Calculated properties

At the PBEsol ΔSCF on r2SCAN+rVV10 geometries level, a surface Hf atom (bonded to 6 O, and to Cl of the adsorbate; 1.9 Å below the adsorbate-free surface's top heavy atom; one of 2 alike) beside intact adsorbed BCl3 on OH-terminated m-HfO2(-111) (terminal OH: 2.3 nm⁻², bridging OH: 2.3 nm⁻²) (adsorption density 0.76 nm⁻²) (remark: its lab check passed, but had no case like this; its calibration, in a metal, may not carry over; a bond of the surface opens; less sure for a transition metal in a compound) shows a Hf 4f7/2 binding energy (referenced to the vacuum level of the adsorbate-free surface, calibrated to one measured line) of 21.04 eV.